Simulation summary

Zr4CuGa [P4/mcc] | r²SCAN | density of states at the Fermi level 0.98 per eV per atom